CdSn2SSe2 in P3m1, trigonal, fixed PbSn2SSe2 cell by r2SCAN+rVV10 -> computed energy band gap 0.6 eV
In2PSb in R-3m, rhombohedral, biaxially strained by +1% in the (0001) plane by PET-OMat-S (machine-learned potential) -> atomic volume 25 A^3/atom
V2Si3C3Sn2 in P3m1, trigonal by WC -> average DOS within approximately ±0.2 eV of the Fermi level 0.648 states/eV per atom, spin polarization around the Fermi energy -1.05 %, maximum atom-resolved spin moment 2.413 μB
GeCo in Pm-3m by GGA-PBE -> average DOS within approximately ±0.2 eV of the Fermi level 0.597 states/eV per atom, mean magnitude of the group velocity on the Fermi surface 3.850 10⁵ m/s, spin polarization around the Fermi energy -33.13 %, maximum atom-resolved spin moment 0.851 μB
WMoAl10 in P312, trigonal, biaxially strained by +2% in the (10-10) plane by GGA-PBE -> atomic volume 16 A^3/atom
SnWO5 in Pmn21 by GGA-PBE -> computed smallest valence-to-conduction band gap at the same k-point 0.975 eV
SnSiO4 in P2 by GGA-PBE -> electron effective mass m* 0.47 mₑ
GeSb2Te4, atomically thin sheet by GGA-PBEsol -> valence band maximum below the vacuum level 4.8 eV